Computed values

Compound, Space group, Case, Method, Remark, Result
isolated neutral He–V diatomic system, -, "lowest electronic state found, head-on collision, by centre-of-mass energy", scalar-relativistic MP2, not checked against measurements, minimum internuclear distance at a collision energy of 1000 eV 0.2131 Å; minimum internuclear distance at a collision energy of 3000 eV 0.1107 Å
Sn_Zn with added H near the a-Al2O3/a-InGaZn4O7 interface, -, 0.3 Å into the amorphous InGaZn4O7 from interface 1, HISS, one site in one model; a metastable level in HSE06; the glass itself may hold the carrier; its depth differs with its charge; the same calculation in HSE06 missed its lab check, "E(+3/+2) − E_V, with E_V of amorphous InGaZn4O7 3.17 eV"
bare W(100), -, "one impact of a neutral 15 eV He atom, incident along the normal, on a line that passes 1.86 Å from W at the top and 1.99 Å from W at the top, slab at 0 K, depths below the host's highest atom, negative above it", r2SCAN molecular dynamics, "one trajectory, not a mean", slab kinetic energy at 58.9 fs 1.28 eV; slab kinetic energy at 101.2 fs 1.21 eV
"Ga and Y co-doped wurtzite AlN (16.7% and 16.7% of cation sites, respectively)", -, "stress-free, one quasi-random Al32Ga8Y8N48 cell, single domain", r2SCAN, not checked against measurements, e33 piezoelectric coefficient 1.62 C m⁻²; e31 piezoelectric coefficient -0.62 C m⁻²; e15 piezoelectric coefficient -0.37 C m⁻²; effective e31 of a clamped film -1.24 C m⁻²
monoclinic HfO2, "P2_1/c, no. 14", "P(Hf) defect, charge -1, C1 symmetry, local vibrational mode: the only one", RPBE at r2SCAN's lattice, "its lab check passed, but had no case like this; may lie within the host's longitudinal optical band", harmonic wavenumber 815 cm^-1
2H-AlN, -, "Ge(Al)–B(Al), in its lowest form at each charge", DD-r2SCAN, not checked against measurements, "defect relaxation volume in charge state -1 at E_F = E_VBM 3.4 Å^3; relaxation volume ΔV_rel of the -1 charge state, Fermi energy at the conduction band edge -3.7 Å^3; strain derivative of the defect formation energy, dE_f/dε, for biaxial tension in the (001) plane, q = -1, E_F at the VBM -141 meV/%; strain derivative of the defect formation energy for uniaxial stress along [100] (tensile strain positive), charge state -1, E_F at the VBM, minimum over defect orientations -116 meV/%; max ∂E_form/∂ε for [100] uniaxial stress, tension positive, maximum taken over orientations, charge state q = -1, ε_F = VBM 82 meV/%"
monoclinic ZrO2, P21/c, "C on O's site next to N on O's site, charge +1, on the O site with 3 Zr at 2.05 to 2.16 Å, atom: N with 1 C at 1.28 Å and 3 Zr at 2.15 to 2.68 Å, part of the defect", r2SCAN, -, net Bader charge on N in the ground state -1.54 e
amorphous In-Ga-Zn-O (In:Ga:Zn = 2:1:1), -, "O atom (neighbours Ga at 1.81 Å (which has 4 O), Zn at 1.93 Å (4 O), Zn at 1.98 Å (4 O)), defect-free, quenched sample 3, 1 eV broadening, energy scale calibrated to ZnO's measured peak", r2SCAN with a full core hole, not checked against measurements; a learned potential made the glass, O K-edge absorption cross section at the 1st of 3 peaks 1.09 Mb; absolute height of the 2nd of 3 peaks in the oxygen K-edge absorption spectrum 0.58 Mb; O K-edge absorption cross section at the 3rd of 3 peaks 0.39 Mb